Computed values

Task: estimate the RPBE//r2SCAN+rVV10 result for initially bare rutile TiO2(110), after replacing 0.9 O per nm² by S (1.15 nm² cell) (remark: sensitive to the slab's thickness).
Answer: shift of the vacuum level from the unmodified surface (against the potential deep in the slab) 0.14 eV